First-principles data

Li2CdPd (Fm-3m)
functional: DFT (PBE)
calculated VBM–CBM gap: 0.00 eV

monoclinic InGa₃O₆ (#8), at 1.5 GPa
functional: HSE06@PBE
calculated VBM–CBM gap: 3.37 eV
measured: (In0.25Ga0.75)2O3 (alloy): band gap = 4.55 eV (film)

monoclinic AgAu₃S₂ (#12)
functional: HSE06@PBE
calculated VBM–CBM gap: 0.96 eV

hcp copper (#194), (0001) in-plane biaxial strain of -0.8%
functional: r2SCAN+rVV10
calculated VBM–CBM gap: 0.00 eV
measured: unstrained Cu (phase not stated): band gap = 0 eV (a metal, no gap)

monoclinic GeSi₃ (#12), at 3 GPa
functional: MS2
calculated VBM–CBM gap: 0.88 eV

CSi3 (P-4m2), +0.75% shear strain between [100] and [001]
functional: DFT (PBE)
calculated VBM–CBM gap: 0.00 eV

Pb2HfSnO6 (Fm-3m), at 4.5 GPa
functional: HSE06@PBE
calculated VBM–CBM gap: 3.73 eV

HfVS₂Se₂, 2D sheet
functional: DFT (PBE)
calculated VBM–CBM gap: 0.00 eV

Rb5LiS6 (Amm2)
functional: HSE06@PBE
calculated VBM–CBM gap: 2.47 eV

rhombohedral Zr₃CN (#148), (0001) in-plane biaxial strain of -3%
functional: PW91
calculated VBM–CBM gap: 0.00 eV

Sn3PtS6Se2 (Cm), at 1 GPa
functional: HSE06@PBE
calculated VBM–CBM gap: 1.36 eV

rock-salt calcium selenide
functional: GW (G₀W₀@PBE)
calculated VBM–CBM gap: 3.77 eV
measured: band gap = 3.85 eV (NaCl type, single crystal, 2 K, indirect, X conduction band to Gamma valence band)